First-principles data

formula, case, functional, remark, result
(101)-oriented α-cristobalite SiO₂ with 4.9 single surface silanol groups per square nanometer, "etch step (*CH2)(*O)2SiF + HF(g) + HF(g) → (*CH2)(*O)SiF2 + *OH + HF(g) (HF breaking the Si-O back bond, with a second HF as the proton's relay; CH2 in place of one of the site's O neighbours), 1.63 nm² cell", r2SCAN+rVV10, this method missed its lab check on barriers; a higher saddle may lie on the way, activation barrier relative to the adsorbed reactants 1.68 eV; TS energy relative to isolated reactants 0.28 eV; energy barrier for the back reaction from the adsorbed product complex 0.75 eV
"stepped Si(001)-(2×1) with rebonded SB steps, H-terminated except at the reaction site", "reaction C2H2(g) → C2H2* (addition to dangling bonds; one C atom bonds to each site) at two neighbouring rebonded atoms at a step's foot (bare Si and bare Si), 4.73 nm² cell", rev-vdW-DF2//r2SCAN+rVV10, r2SCAN+rVV10 missed its lab check on barriers; a barrierless path may exist; its electronic state is in doubt, "activation barrier relative to the adsorbed state -0.13 eV; ETS relative to separated reactants -1.02 eV; reverse barrier 2.28 eV; overall reaction barrier, maximum energy rise from any state to a subsequent state 0.00 eV"
Si₀.₅Ge₀.₅(100)-(2×1) with one H per dimer atom, "etch step (*Ge)(*GeH)(*Si)SiF + HF(g) + H2O(g) → (*Ge)(*Si)SiF2 + *GeH2 + H2O(g) (HF breaking the Si-Ge dimer bond, with H2O as the proton's relay), at a site where one Si atom starts bonded to F at 1.61, Si at 2.36, Ge at 2.39, Ge at 2.45 Å, 1.22 nm² cell", ωB97M-V//r2SCAN+rVV10, r2SCAN+rVV10 missed its lab check on barriers; a higher saddle may lie on the way; a lower path may exist; one random arrangement of the alloy; the saddle covers only a later part of the step, activation barrier relative to the adsorbed state 0.95 eV; transition state energy with respect to the separated reactants 0.10 eV